[HSE06-D3(BJ)//r2SCAN+rVV10 with a ωB97M-V cluster correction] Si(001)-(2×1):H surface, apart from the reacting sites, reaction SiHCl3(g) → SiCl3* + H* (dissociative adsorption) at the two atoms of one dimer (bare Si and bare Si), 2.36 nm² cell (remark: not checked against measurements): adsorption energy prior to reaction, negative for binding = -0.50 eV, reaction energy from separated reactants to product = -2.68 eV
[HSE06-D3(BJ)//r2SCAN+rVV10 with a ωB97M-V cluster correction] α-cristobalite SiO2(101) at a single-silanol coverage of 4.9 groups/nm², etch step (*O)3TiF + HF(g) → (*O)2TiF2···*OH (HF adding across the Ti-O back bond; Ti in place of the reacting Si atom), 1.63 nm² cell (remark: not checked against measurements): pre-reaction adsorption energy (negative = favorable) = -0.41 eV, product energy relative to the separated reactants = -0.49 eV